Calculated properties

transition-state theory on HSE06-D3(BJ)//r2SCAN+rVV10 gives H2 adsorbed on amorphous SiO<sub>2</sub> slab with a surface OH density of 4.1 nm⁻² after a single ligand exchange between (NtBu)2(NMe2)2Mo and O-H* giving O-Mo(NtBu)2(NMe2)* and Me2NH (1.45 nm² cell) (remark: not checked against measurements; one patch of a glass that a learned potential made; the slab has a lower form) a log10 k<sub>des</sub> (k<sub>des</sub> in s⁻¹) for desorption of the intact molecule at 150 °C of 12.5, a log10 k<sub>des</sub> (k<sub>des</sub> in s⁻¹) for desorption of the intact molecule at 250 °C of 12.5, a log10 k<sub>des</sub> (k<sub>des</sub> in s⁻¹) for desorption of the intact molecule at 350 °C of 12.5 and a log10 k<sub>des</sub> (k<sub>des</sub> in s⁻¹) for desorption of the intact molecule at 450 °C of 12.5.
transition-state theory on r2SCAN+rVV10 predicts that MoO2Cl2 adsorbed on a full inhibitor layer of chlorotrimethylsilane (bound by SiMe3Cl + H* → SiC3H9* + HCl; 2.7 per nm²) on amorphous Al<sub>2</sub>O<sub>3</sub> surface with an OH density of 7.2 nm⁻² (1.11 nm² cell) (remark: not checked against measurements; one patch of a glass that a learned potential made; the slab has a lower form; with estimated vibrations) has a log10 k<sub>des</sub> (k<sub>des</sub> in s⁻¹) for desorption of the intact molecule at 250 °C of 12.4.
transition-state theory on r2SCAN+rVV10 gives a full inhibitor layer of pyridine (bound by pyridine → pyridine*) on clean Ru(0001) (1.57 nm² cell, 2.5 molecules per nm²) (remark: this method missed its lab check on layers' densities and losses) a log10 k<sub>des</sub> (k<sub>des</sub> in s⁻¹) for desorption of the intact molecule at 150 °C of -7.2, a log10 k<sub>des</sub> (k<sub>des</sub> in s⁻¹) for desorption of the intact molecule at 250 °C of -2.4, a log10 k<sub>des</sub> (k<sub>des</sub> in s⁻¹) for desorption of the intact molecule at 350 °C of 0.8 and a log10 k<sub>des</sub> (k<sub>des</sub> in s⁻¹) for desorption of the intact molecule at 450 °C of 3.1.
transition-state theory on r2SCAN+rVV10 predicts that (diisopropylamino)silane adsorbed on a full inhibitor layer of butanethiol (bound by BuSH → C4H9S* + ½ H2; 6.1 per nm²), less one molecule per cell, on clean Cu(111) (1.48 nm² cell) (remark: not checked against measurements; with estimated vibrations) has a log10 k<sub>des</sub> (k<sub>des</sub> in s⁻¹) for desorption of the intact molecule at 150 °C of 12.6.
transition-state theory on HSE06-D3(BJ)//r2SCAN+rVV10 gives Ge2H6 adsorbed on Si(100)-(2×1), with one H on each dimer atom (1.18 nm² cell) (remark: not checked against measurements) a log10 k<sub>des</sub> (k<sub>des</sub> in s⁻¹) for desorption of the intact molecule at 150 °C of 10.6, a log10 k<sub>des</sub> (k<sub>des</sub> in s⁻¹) for desorption of the intact molecule at 250 °C of 11.6, a log10 k<sub>des</sub> (k<sub>des</sub> in s⁻¹) for desorption of the intact molecule at 350 °C of 12.3 and a log10 k<sub>des</sub> (k<sub>des</sub> in s⁻¹) for desorption of the intact molecule at 450 °C of 12.8.
transition-state theory on rev-vdW-DF2//r2SCAN+rVV10 predicts that tricarbonyl(cycloheptatriene)molybdenum adsorbed on a full inhibitor layer of 3-hexyne (bound by hexyne → C6H9* + ½ H2; 3.4 per nm²), less one molecule per cell, on clean W(110) (1.48 nm² cell) (remark: not checked against measurements; it binds more strongly between the inhibitors; with estimated vibrations) has a log10 k<sub>des</sub> (k<sub>des</sub> in s⁻¹) for desorption of the intact molecule at 150 °C of 12.7.
transition-state theory on rev-vdW-DF2//r2SCAN+rVV10 predicts that tetrakis(dimethylamido)molybdenum adsorbed on a full inhibitor layer of acetic acid (bound by AcOH + NH2* → C2H3O2* + NH3; 4.3 per nm²), less one molecule per cell, on amorphous Si<sub>3</sub>N<sub>4</sub>, surface groups: 4.3 NH<sub>2</sub>/nm² + 4.3 NH/nm² (1.16 nm² cell) (remark: not checked against measurements; one patch of a glass that a learned potential made; the slab has a lower form; with estimated vibrations) has a log10 k<sub>des</sub> (k<sub>des</sub> in s⁻¹) for desorption of the intact molecule at 150 °C of 11.9.
transition-state theory on optB88-vdW//r2SCAN+rVV10 gives tetrakis(dimethylamido)hafnium adsorbed on a full inhibitor layer of acetylacetone (enol) (bound by Hacac + OH* → C5H7O2* + H2O; 3.0 per nm²) on hydroxylated monoclinic ZrO2(-111), with 4.5 bridging OH per nm² (1.33 nm² cell) (remark: not checked against measurements; with estimated vibrations) a log10 k<sub>des</sub> (k<sub>des</sub> in s⁻¹) for desorption of the intact molecule at 150 °C of 11.0 and a log10 k<sub>des</sub> (k<sub>des</sub> in s⁻¹) for desorption of the intact molecule at 250 °C of 12.6.
transition-state theory on r2SCAN+rVV10 gives bis(ethylcyclopentadienyl)ruthenium adsorbed on a full inhibitor layer of pivalic acid (bound by tBuCOOH → C5H9O2* + ½ H2; 3.9 per nm²), less one molecule per cell, on bare TiN(100) (1.78 nm² cell) (remark: not checked against measurements; its electronic state is in doubt; with estimated vibrations) a log10 k<sub>des</sub> (k<sub>des</sub> in s⁻¹) for desorption of the intact molecule at 150 °C of 12.2.
transition-state theory on ωB97M-V//r2SCAN+rVV10 predicts that tetrakis(ethylmethylamido)hafnium adsorbed on a full inhibitor layer of acetylacetone (enol) (bound by Hacac + OH* → C5H7O2* + H2O; 3.3 per nm²) on amorphous HfO<sub>2</sub> surface with an OH density of 6.7 nm⁻² (1.19 nm² cell) (remark: not checked against measurements; crowded by its periodic images; one patch of a glass that a learned potential made; with estimated vibrations) has a log10 k<sub>des</sub> (k<sub>des</sub> in s⁻¹) for desorption of the intact molecule at 150 °C of 11.4.